Task: estimate the GGA-PBEsol result for a neutral Ga vacancy in InGaN2 in R3m (28-atom cell) (remark: doubtful: the moment doesn't fit the electron count, so bands are partly filled on this k-mesh).
Answer: total magnetization of the cell 2.887 Bohr magnetons and max. atomic spin moment ms 0.396 Bohr magnetons

Task: estimate the PBE+D3(BJ) result for a neutral N interstitial in beta-Si3N4 in P63/m (28-atom cell).
Answer: total magnetization of the cell 1 Bohr magnetons and max. atomic spin moment ms 0.472 Bohr magnetons

Task: estimate the rev-vdW-DF2 result for the point defect W_Se (q = 0) (site 1 of 3) in W3MoSe6Te2 in P-6m2, #187 (36 atoms per supercell) (remark: doubtful: the moment doesn't fit the electron count, so bands are partly filled on this k-mesh).
Answer: total magnetization of the cell 0.875 Bohr magnetons and max. atomic spin moment ms 0.405 Bohr magnetons

Q: What does DFT-LDA give for the point defect Cd_In in InGa3Se4 in P3m1, #156 (sublattice concentration 1/4) (remark: doubtful)?
A: The total magnetization of the cell is 0.001 Bohr magnetons and the max. atomic spin moment ms is 0.000 Bohr magnetons.

Q: What does GGA-PBEsol give for the point defect O_i (q = 0) in Cu2ScAlO4 in P2/m, #10 (32 atoms per supercell)?
A: The total magnetization of the cell is 2 Bohr magnetons and the max. atomic spin moment ms is 0.386 Bohr magnetons.

Q: What does PBE+D3 give for the point defect Vac_Al (q = 0) (site 2 of 2) in In3Al2P5 in Cm, #8 (30 atoms per supercell) (remark: doubtful: the moment doesn't fit the electron count, so bands are partly filled on this k-mesh)?
A: The total magnetization of the cell is 1.305 Bohr magnetons and the max. atomic spin moment ms is 0.435 Bohr magnetons.

Task: estimate the DFT-LDA result for Sb substituting for Bi in MnBi in P63/mmc (12.5% Sb).
Answer: total magnetization of the cell 23.3 Bohr magnetons and max. atomic spin moment ms 2.927 Bohr magnetons

Task: estimate the GGA-PBE result for the point defect Ge_N (next to 3 Al and 1 In) in Sc2InAl3N6 in P31m, #157 (sublattice concentration 1/18).
Answer: total magnetization of the cell 1 Bohr magnetons and max. atomic spin moment ms 0.183 Bohr magnetons

Q: What does DFT-LDA give for the point defect Sb_Te (next to 1 Cd and 3 Hg) in Be2Cd2HgTe5 in Cm, #8 (sublattice concentration 1/15) (remark: doubtful: the moment doesn't fit the electron count, so bands are partly filled on this k-mesh)?
A: The total magnetization of the cell is 0.544 Bohr magnetons and the max. atomic spin moment ms is 0.058 Bohr magnetons.

Q: What does GGA-PBEsol give for the point defect N_O (site 4 of 5) in AlPb2NbO6 in Pmm2, #25 (doped with 16.7% nitrogen)?
A: The total magnetization of the cell is 0.944 Bohr magnetons and the max. atomic spin moment ms is 0.704 Bohr magnetons.

Q: What does r²SCAN give for the point defect Ta_V in V2CoNiSi2 in P-4m2, #115 (sublattice concentration 1/8)?
A: The total magnetization of the cell is 3.945 Bohr magnetons and the max. atomic spin moment ms is 0.692 Bohr magnetons.

Task: estimate the GGA-PBEsol result for N substituting for O (site 5 of 5) in SiO2 in C2 (12.5% N).
Answer: total magnetization of the cell 1 Bohr magnetons and max. atomic spin moment ms 0.505 Bohr magnetons

Task: estimate the GGA-PBE result for Mo substituting for V (8-fold site) in V5Si3 in P63/mcm (1 in 20) (remark: doubtful).
Answer: total magnetization of the cell 1.34 Bohr magnetons

Task: estimate the GGA-PBEsol result for the point defect Vac_As (q = 0) (next to 4 Ga) in In2Ga2PAs3 in R3m, #160 (32 atoms per supercell) (remark: doubtful).
Answer: total magnetization of the cell 0.215 Bohr magnetons and max. atomic spin moment ms 0.018 Bohr magnetons

Q: What does GGA-PBEsol give for the point defect Vac_Si (q = 0) in Li4Mg2SiSn in Cmm2, #35 (32 atoms per supercell) (remark: doubtful: the moment doesn't fit the electron count, so bands are partly filled on this k-mesh)?
A: The total magnetization of the cell is 0.733 Bohr magnetons and the max. atomic spin moment ms is 0.011 Bohr magnetons.

Task: estimate the GGA-PBE result for Al substituting for Si (site 9 of 9) in GeSi9 in R3m (1 in 36) (remark: doubtful).
Answer: total magnetization of the cell 0.467 Bohr magnetons and max. atomic spin moment ms 0.024 Bohr magnetons